According to r2SCAN with HSE06 band edges, a native O interstitial in kyanite (Al2SiO5) has a unpaired electrons (charge +2) of 0.00, a unpaired electrons (charge +1) of 1, a unpaired electrons (charge 0) of 0.00 and a unpaired electrons (charge -2) of 0.00.
At the r2SCAN+rVV10 with HSE06 band edges level, a native O interstitial in alpha-molybdenum trioxide [Pnma, no. 62] shows a unpaired electrons (charge +2) of 0.00, a unpaired electrons (charge +1) of 1, a unpaired electrons (charge 0) of 0.00 and a unpaired electrons (charge -2) of 0.00.